Simulation summary

Ca3B7C13 (Pmm2) by r2SCAN -> net magnetic moment μ 0.00 μB/atom
TlSbPo2 (P63/mmc) by r²SCAN+rVV10 -> net magnetic moment μ 0.00 μB/atom
SrCu9Ge4 (I4/mcm) by r2SCAN -> net magnetic moment μ 0.00 μB/atom
monoclinic ordered Mg₀.₅Zn₀.₅AlSbTe (Pm) by r2SCAN -> net magnetic moment μ 0.00 μB/atom
orthorhombic Hf₃InN (Cmcm) by r2SCAN -> net magnetic moment μ 0.00 μB/atom
monoclinic Cu₂MgTiO₄ (P2/m) by r2SCAN -> net magnetic moment μ 0.00 μB/atom
rhombohedral GaAl₂Si₂As₃ (R3m) by r²SCAN+rVV10 -> net magnetic moment μ 0.00 μB/atom
Cs4ZnSb2 (R-3m) by r²SCAN+rVV10 -> net magnetic moment μ 0.00 μB/atom
rhombohedral ordered Bi₃Sb₁.₅As₀.₅ (R3m) by HSE06+D3 -> net magnetic moment μ 0.00 μB/atom
hexagonal CaInSn (P6₃/mmc) by PBEsol -> net magnetic moment μ 0.00 μB/atom
monoclinic Y₃Cu₃O₈ (P2₁) by r2SCAN -> net magnetic moment μ 0.00 μB/atom
Ba8Rh2Pt (C2/m) by r²SCAN+rVV10 -> net magnetic moment μ 0.00 μB/atom
cubic Ti₃InO (Pm-3m) by r2SCAN (remark: the magnetic order is undecided) -> net magnetic moment μ 0.62 μB/atom
cubic zinc sulfide (Pa-3) by HSE06 -> net magnetic moment μ 0.00 μB/atom
orthorhombic ordered Ba₀.₅Sr₁.₅ScGaO₅ (Ama2) by r2SCAN -> net magnetic moment μ 0.00 μB/atom
orthorhombic nitrosonium tetrafluoroborate (Pnma) by HSE06+D3 -> net magnetic moment μ 0.00 μB/atom
rhombohedral HgCd₃InTe₅I (R3c) by HSE06 -> net magnetic moment μ 0.00 μB/atom
Zr2Ag5B2 (P-3m1) by r2SCAN -> net magnetic moment μ 0.00 μB/atom
orthorhombic yttrium sulfide (Pnma) by r2SCAN -> net magnetic moment μ 0.00 μB/atom
monoclinic Ag₂Bi₄O₇ (Cc) by optB86b-vdW -> net magnetic moment μ 0.00 μB/atom
rhombohedral Al(NH₃)Br₃ (R3m) by rev-vdW-DF2 -> net magnetic moment μ 0.00 μB/atom
cubic Zr₃Nb₁₃ (Pm-3m) by r2SCAN -> net magnetic moment μ 0.00 μB/atom
HfTe3 (P21/m) by vdW-DF3-opt2 -> net magnetic moment μ 0.00 μB/atom
trigonal Zn₄GeO₆ (P3) by HSE06 -> net magnetic moment μ 0.00 μB/atom